Q: What does r²SCAN ΔSCF give for the nearest metal to an H on metal at an O vacancy holding one H (charge -1; with two electrons trapped on metals) in amorphous InGaZnO4 of low density (5.53 g/cm³) (remark: not checked against measurements; a learned potential made the glass; some sites may ionize in a larger cell; some sites aren't minima in HSE06; some sites include a lasting rearrangement of the glass; most sites are probably less stable than at charge +1)?
A: The 1-standard-deviation spread of the Ga 2p XPS chemical shift over the 14 sites at which that atom is gallium is 0.36 eV.